Computed values

Task: estimate the evGW0@PBEsol result for Mg2O3Zn (No. 139) (ε_[110] = +1.2%, uniaxial).
Answer: calculated energy gap 4.8 eV

Q: What does DFT (PBEsol) give for Br2Cl4Fr2LiSc (No. 139)?
A: The calculated energy gap is 3.4 eV.

Task: estimate the HSE06 hybrid DFT result for Sb3AsNb4O16 (P1).
Answer: calculated energy gap 3.5 eV

Task: estimate the WC result for Mg3O4Zn (No. 25) (biaxially strained by +3% in the (001) plane, cell otherwise fixed).
Answer: calculated energy gap 1.7 eV

Task: estimate the r2SCAN meta-GGA result for AlB2P3 (P3m1).
Answer: calculated energy gap 0.5 eV

Q: What does DSH give for Cl2HRb3 (No. 164)?
A: The calculated energy gap is 6.6 eV.

Q: What does vdW-DF3-opt1 give for Cd3S2Se (No. 44)?
A: The calculated energy gap is 0.7 eV.

Q: What does TASK give for Al2B3N4Sb (No. 44)?
A: The calculated energy gap is 0.0 eV.

Task: estimate the WC result for TaTiC2 (P-6m2).
Answer: calculated energy gap 0.0 eV

Q: What does r2SCAN meta-GGA give for Ti2PtNiGe2 (R3m) (+2% uniaxial strain along [0001], other dimensions held)?
A: The calculated energy gap is 0.8 eV.

Q: What does DFT-LDA give for Ag2GaInSe3Te (No. 1) (remark: doubtful: the gap is so narrow that the bands may be crossed or inverted)?
A: The calculated energy gap is 0.0 eV.

Q: What does HSE06 hybrid DFT give for Ga3NPSb (No. 156) (at a pressure of 8 GPa)?
A: The calculated energy gap is 0.0 eV.